[HSE06] O vacancy near the (11-20)-oriented 4H-SiC/SiO2 interface, a-SiO2 side, 2.0 Å from interface 1, site with 2 Si nearest neighbors (remark: one site in one model; this method missed its lab check): Fermi contact coupling of 29Si at the atom carrying the most spin, charge state +1 = -103.8 MHz
[HSE06] vacant O site near the boundary between non-crystalline SiO2 and non-crystalline InGaZnO4, site with 2 In and 1 Si neighbors in amorphous SiO2, 0.1 Å away from interface 2 (remark: one site in one model; this method missed its lab check): Fermi contact coupling of 29Si at the atom carrying the most spin, charge state +1 = -612.5 MHz